r2SCAN gives an O atom (bonded to 3 Ga; 3.33 Å from the defect) at an O vacancy (charge +2; the missing O was bonded to 3 Ga; nearest metals Ga at 1.9 Å, Ga at 1.9 Å, Ga at 2.0 Å, Ga at 3.5 Å and Ga at 3.6 Å) in amorphous indium-gallium oxide (1:5 In:Ga) (remark: such values missed their lab check; a learned potential made the glass) a C_Q (e²qQ/h) of ¹⁷O of 5.19 MHz and an EFG tensor asymmetry of 0.39.

LAK on r2SCAN geometries predicts that an O atom (neighbours Ga at 1.88 Å (which has 4 O), In at 2.22 Å (5 O), In at 2.26 Å (5 O); 3.93 Å from the defect) at an O vacancy holding one H (charge +1; as H on metal; the missing O was bonded to 4 In; nearest metals In at 2.0 Å, In at 2.3 Å, In at 2.4 Å, In at 2.5 Å and In at 3.3 Å) in amorphous indium-gallium oxide (2:1 In:Ga) (remark: such values missed their lab check; a learned potential made the glass; includes a lasting rearrangement of the glass) has a C_Q (e²qQ/h) of ¹⁷O of 4.53 MHz and an EFG tensor asymmetry of 0.53.

r2SCAN predicts that an O atom (bonded to 4 In; 3.96 Å from the defect) at interstitial H (charge -1; as a hydroxyl; nearest metals Zn at 2.4 Å, In at 2.6 Å, In at 2.9 Å, In at 3.0 Å and In at 3.0 Å) in amorphous In-Zn oxide (In:Zn = 5:1) (remark: such values missed their lab check; a learned potential made the glass; the structure isn't a minimum in HSE06; it may ionize in a larger cell; metals trap two of the electrons, and in HSE06 such forms are almost never as stable as charge +1; includes a lasting rearrangement of the glass) has a C_Q (e²qQ/h) of ¹⁷O of 1.38 MHz and an EFG tensor asymmetry of 0.69.

r2SCAN predicts that an O atom (bonded to 3 Ga at 1.83 to 1.90 Å) in amorphous gallium-zinc oxide (5:1 Ga:Zn) (defect-free, quenched sample 8) (remark: such values missed their lab check; a learned potential made the glass) has a C_Q (e²qQ/h) of ¹⁷O of 4.34 MHz and an EFG tensor asymmetry of 0.55.

r2SCAN predicts that an O atom (bonded to 1 In and 2 Ga; to 2 In and 2 Ga without the defect; 3.15 Å from the defect) at interstitial H (charge +1; as a hydroxyl; nearest metals Ga at 2.4 Å, Ga at 2.5 Å, In at 3.0 Å, Ga at 3.2 Å and Ga at 3.3 Å) in amorphous indium-gallium oxide (1:2 In:Ga) (remark: such values missed their lab check; a learned potential made the glass; includes a lasting rearrangement of the glass) has a C_Q (e²qQ/h) of ¹⁷O of 4.43 MHz and an EFG tensor asymmetry of 0.43.

HSE06 on r2SCAN geometries predicts that an O atom (bonded to 2 Ga and 1 Zn; 3.80 Å from the defect) at interstitial H (charge +1; as a hydroxyl; nearest metals In at 2.6 Å, In at 2.6 Å, Ga at 2.6 Å, Ga at 2.7 Å and In at 3.0 Å) in In-Ga-Zn oxide (amorphous, 3:2:1 metal atomic ratio) (remark: such values missed their lab check; a learned potential made the glass) has a C_Q (e²qQ/h) of ¹⁷O of 5.12 MHz.

HSE06 on r2SCAN geometries gives an O atom (bonded to 2 Ga and 1 Zn; 3.19 Å from the defect) at an O vacancy (charge +2; the missing O was bonded to 2 Ga and 1 Zn; nearest metals Ga at 2.0 Å, Ga at 2.3 Å, Zn at 2.5 Å, Ga at 3.1 Å and Ga at 3.4 Å) in amorphous gallium-zinc oxide (2:1 Ga:Zn) (remark: such values missed their lab check; a learned potential made the glass; includes a lasting rearrangement of the glass) a C_Q (e²qQ/h) of ¹⁷O of 4.61 MHz.